compound, functional, remark, "intrinsic activation energy of the surface step, from the adsorbed reactant [eV]"
"transfer of H from Ta(N(CH3)2)5(NH3)* to the surface, giving Ta(N(CH3)2)5(NH2)* and H*, on N-terminated ε-TaN(10-11)", rev-vdW-DF2, this method missed its lab check; further bonds break past the saddle, 0.89